Computed values

| crystal | system | theory | remark | net GPC (Ru, 100 °C) [atoms/nm²] |
|---|---|---|---|---|
| thermal ALD of Ru on Ru(0001) from Ru(hfac)2(CO)2, then O2, then CH3OH | doses: 10 Pa for 2 s then 100 Pa for 10 s then 100 Pa for 10 s, with 5 s purges, hfac: hexafluoroacetylacetonate | a mean-field microkinetic model on optB88-vdW//rev-vdW-DF2 (worse than guessing on published processes) | this model missed its lab check; the model has no sink for the precursor's carbon, so any that stays limits growth; no growth of Ru, with solid RuO2 favoured; that may be false, as this functional puts deposition too far uphill | 0.00 |